First-principles data

Q: What does transition-state theory on rev-vdW-DF2//r²SCAN+rVV10 give for the etch step HCl(g) → Cl (on 2 Ni) + H (on 1 Si) (HCl breaking its H-Cl bond) on bare NiSi(010), in the setting Pnma, whose b is the shortest axis (1.13 nm² cell) (remark: not checked against measurements; the surface is metastable, as it has a lower form)?
A: The log10 of the rate per empty site in s⁻¹ for gas-phase reactant at 1 Torr crossing the barrier at 600 °C is 4.7.